First-principles data

## Ba$_{2}$SnTiO$_{6}$ (space group No. 123), -0.5% (110) biaxial strain
DFT-PBE results
mean atomic volume: 14 Å3/atom

## 1T-PtTe$_{2}$, +1% (10$\bar{1}$0) biaxial strain
DFT (LDA) results
D(E) averaged from about 0.2 eV below to about 0.2 eV above E$_{F}$: 0.439 states/eV per atom

## PbSi2CGe2 (space group Imm2)
MACE-MPA-0 (machine-learned potential) results
lowest optical phonon frequency at Γ (imaginary shown as negative): 49.63 1/cm

## ordered In$_{0.4}$Ga$_{0.6}$As (space group No. 160)
DFT-PBE results
E$_{f}$: -0.3 eV atom⁻¹

## CsTlCl$_{3}$ (space group No. 225), +2% strain along [111], no Poisson relaxation
DFT (r2SCAN) results
hole conductivity effective mass (directional harmonic mean): 0.625 m_e
energy difference ΔE with respect to the unstrained lattice: 0.959 meV/atom
uniaxial tensile stress (negative in compression): 0.415 GPa

## CuMgClBr₃, 2D sheet
WC results
net magnetic moment μ: 0.0 Bohr magnetons per atom

## NiAsO$_{3}$ (space group No. 161)
MS2 results
remark: not the ground state
net magnetic moment μ: 0.4 Bohr magnetons per atom

## VSe$_{2}$, freestanding sheet
rSCAN results
IP: 6.0 eV

## Ti$_{2}$TaMoSe$_{8}$ (space group No. 25), -2.4% (010) biaxial strain
rev-vdW-DF2 results
mean atomic volume: 21 Å3/atom

## ordered NiGe$_{0.25}$Si$_{0.75}$ (space group No. 6)
DFT-PBEsol results
D(E) averaged from about 0.2 eV below to about 0.2 eV above E$_{F}$: 0.301 states/eV per atom

## Pb3Si (space group P-4m2)
DFT-PBEsol results
compression modulus: 37 GPa

## CdFeF$_{5}$ (space group No. 14)
PBE+U results
calculated E$_{g}$ sampled on the k-grid (possibly larger than the full-zone gap, set to 0 when less than 0.1 eV): 3.61 eV

## Ti$_{4}$Al$_{2}$CN (space group No. 164), at a pressure of 10 GPa
DFT-PBEsol results
lattice parameter a: 2.950 angstrom
c-axis length: 13.32 angstrom
theoretical density: 4.490 g/cm³
mean nearest-neighbour distance: 2.230 angstrom
d$_{min}$(Al–first shell): 2.761 angstrom
longest Al–neighbour distance in the first coordination sphere: 2.950 angstrom
lab value: Ti2AlC0.5N0.5 (alloy, hexagonal, P63/mmc) at ambient pressure: density = 4.2 g/cm³ (polycrystal, experimental density)

## luzonite-type In$_{0.75}$Ga$_{0.25}$As (space group No. 215), +3% (001) biaxial strain
PBE+D3 results
mean atomic volume: 28 Å3/atom

## HfTiSi2C4 (space group P3m1), +1.5% biaxial strain in the (0001) plane
DFT-PBE results
lattice parameter a: 3.305 angstrom
c-axis length: 10.88 angstrom
theoretical density: 5.331 g/cm³
mean nearest-neighbour distance: 1.971 angstrom
d$_{min}$(Si–first shell): 1.904 angstrom
longest Si–neighbour distance in the first coordination sphere: 1.995 angstrom

## MoSeTe (space group No. 186)
PBE+D3(BJ) results
lowest optical phonon frequency at Γ (imaginary shown as negative): 31.37 1/cm

## Ag2ZnV2F14 (space group C2/m)
PBE+U results
net magnetic moment μ: 0.0 Bohr magnetons per atom

## D022 VAl$_{3}$
PET-OMat-S (machine-learned potential) results
mean atomic volume: 15 Å3/atom

## InGaO$_{3}$ (space group No. 148), ε_[1$\bar{1}$00] = -2.4%, uniaxial
DFT-PBE results
c-axis length: 14.36 angstrom
theoretical density: 6.741 g/cm³
mean nearest-neighbour distance: 1.999 angstrom
d$_{min}$(O–first shell): 1.962 angstrom
longest O–neighbour distance in the first coordination sphere: 2.316 angstrom

## ordered Sn$_{0.375}$Si$_{0.625}$ (space group No. 215), ε_[111] = +1.2%, uniaxial
B3LYP results
calculated E$_{g}$: 1.6 eV

## Li$_{2}$PbTa$_{2}$O$_{7}$ (space group No. 139)
DFT-PBE results
lowest optical phonon frequency at Γ (imaginary shown as negative): -58.84 1/cm

## ScNbP$_{2}$ (space group No. 26)
DFT-PBE results
remark: doubtful: it includes the strain energy of another functional's geometry
E$_{f}$: -0.9 eV atom⁻¹

## ordered HfS$_{1.25}$Te$_{0.75}$ (space group No. 6), ε_[010] = +3%, uniaxial
PBE+D3(BJ) results
mean atomic volume: 25 Å3/atom

## BiSbSe$_{2}$Te, freestanding sheet
hybrid DFT (HSE06) results
IP: 5.9 eV